Computed values

1. amorphous Te72Sb28: r²SCAN+rVV10 (remark: a learned potential made the glass; this method failed its lab check; its conductivities tend to be low) Allen-Feldman thermal conductivity (100 K) 0.148 W/(m K), Allen-Feldman thermal conductivity (150 K) 0.154 W/(m K), Allen-Feldman thermal conductivity (200 K) 0.157 W/(m K), Allen-Feldman thermal conductivity (250 K) 0.158 W/(m K), Allen-Feldman thermal conductivity (400 K) 0.159 W/(m K), Allen-Feldman thermal conductivity (500 K) 0.159 W/(m K)
2. amorphous Te88Ge6Sb6: r²SCAN+rVV10 (remark: a learned potential made the glass; this method failed its lab check; its conductivities tend to be low) Allen-Feldman thermal conductivity (100 K) 0.134 W/(m K), Allen-Feldman thermal conductivity (150 K) 0.138 W/(m K), Allen-Feldman thermal conductivity (200 K) 0.140 W/(m K), Allen-Feldman thermal conductivity (250 K) 0.141 W/(m K), Allen-Feldman thermal conductivity (400 K) 0.142 W/(m K), Allen-Feldman thermal conductivity (500 K) 0.142 W/(m K)
3. amorphous Al0.95Si0.05O1.05N0.31: r²SCAN+rVV10 (remark: a learned potential made the glass; this method failed its lab check; its conductivities tend to be low) Allen-Feldman thermal conductivity (100 K) 0.573 W/(m K), Allen-Feldman thermal conductivity (150 K) 0.916 W/(m K), Allen-Feldman thermal conductivity (200 K) 1.18 W/(m K), Allen-Feldman thermal conductivity (250 K) 1.38 W/(m K), Allen-Feldman thermal conductivity (400 K) 1.71 W/(m K), Allen-Feldman thermal conductivity (500 K) 1.81 W/(m K)
4. amorphous ZrO2-Ta2O5-Nb2O5-GeO2 (19.3 mol% Ta2O5, 18.6 mol% Nb2O5 and 13.8 mol% GeO2, balance ZrO2): r²SCAN+rVV10 (remark: a learned potential made the glass; this method failed its lab check; its conductivities tend to be low) Allen-Feldman thermal conductivity (100 K) 0.406 W/(m K), Allen-Feldman thermal conductivity (150 K) 0.562 W/(m K), Allen-Feldman thermal conductivity (200 K) 0.673 W/(m K), Allen-Feldman thermal conductivity (250 K) 0.753 W/(m K), Allen-Feldman thermal conductivity (400 K) 0.888 W/(m K), Allen-Feldman thermal conductivity (500 K) 0.932 W/(m K)
5. amorphous SnO2-SiO2-In2O3 (24 mol% SiO2 and 4.2 mol% In2O3, balance SnO2): r²SCAN+rVV10 (remark: a learned potential made the glass; this method failed its lab check; its conductivities tend to be low) Allen-Feldman thermal conductivity (600 K) 0.736 W/(m K)
6. amorphous Ge45Sb25Te30: r²SCAN+rVV10 (remark: a learned potential made the glass; this method failed its lab check; its conductivities tend to be low) Allen-Feldman thermal conductivity (100 K) 0.152 W/(m K), Allen-Feldman thermal conductivity (150 K) 0.160 W/(m K), Allen-Feldman thermal conductivity (200 K) 0.163 W/(m K), Allen-Feldman thermal conductivity (250 K) 0.164 W/(m K), Allen-Feldman thermal conductivity (400 K) 0.166 W/(m K), Allen-Feldman thermal conductivity (500 K) 0.166 W/(m K)
7. amorphous S35Si33Ge32: r²SCAN+rVV10 (remark: a learned potential made the glass; this method failed its lab check; its conductivities tend to be low) Allen-Feldman thermal conductivity (100 K) 0.232 W/(m K), Allen-Feldman thermal conductivity (150 K) 0.266 W/(m K), Allen-Feldman thermal conductivity (200 K) 0.282 W/(m K), Allen-Feldman thermal conductivity (250 K) 0.291 W/(m K), Allen-Feldman thermal conductivity (400 K) 0.303 W/(m K), Allen-Feldman thermal conductivity (500 K) 0.306 W/(m K)
8. amorphous La0.8Mg0.12Sr0.08O1.28N0.08: r²SCAN+rVV10 (remark: a learned potential made the glass; this method failed its lab check; its conductivities tend to be low) Allen-Feldman thermal conductivity (600 K) 0.777 W/(m K)
9. amorphous Sn0.74Si0.26O2: r²SCAN+rVV10 (remark: a learned potential made the glass; this method failed its lab check; its conductivities tend to be low) Allen-Feldman thermal conductivity (600 K) 0.764 W/(m K)
10. amorphous Te55Se32Ge13: r²SCAN+rVV10 (remark: a learned potential made the glass; this method failed its lab check; its conductivities tend to be low) Allen-Feldman thermal conductivity (100 K) 0.121 W/(m K), Allen-Feldman thermal conductivity (150 K) 0.125 W/(m K), Allen-Feldman thermal conductivity (200 K) 0.127 W/(m K), Allen-Feldman thermal conductivity (250 K) 0.128 W/(m K), Allen-Feldman thermal conductivity (400 K) 0.128 W/(m K), Allen-Feldman thermal conductivity (500 K) 0.129 W/(m K)
11. amorphous SnO2-MgO-Ga2O3 (30.1 mol% MgO and 3.6 mol% Ga2O3, balance SnO2): r²SCAN+rVV10 (remark: a learned potential made the glass; this method failed its lab check; its conductivities tend to be low) Allen-Feldman thermal conductivity (100 K) 0.436 W/(m K), Allen-Feldman thermal conductivity (150 K) 0.600 W/(m K), Allen-Feldman thermal conductivity (200 K) 0.716 W/(m K), Allen-Feldman thermal conductivity (250 K) 0.797 W/(m K), Allen-Feldman thermal conductivity (400 K) 0.924 W/(m K), Allen-Feldman thermal conductivity (500 K) 0.962 W/(m K)
12. amorphous Se61Sb30Ge9: r²SCAN+rVV10 (remark: a learned potential made the glass; this method failed its lab check; its conductivities tend to be low) Allen-Feldman thermal conductivity (100 K) 0.148 W/(m K), Allen-Feldman thermal conductivity (150 K) 0.158 W/(m K), Allen-Feldman thermal conductivity (200 K) 0.162 W/(m K), Allen-Feldman thermal conductivity (250 K) 0.164 W/(m K), Allen-Feldman thermal conductivity (400 K) 0.166 W/(m K), Allen-Feldman thermal conductivity (500 K) 0.167 W/(m K)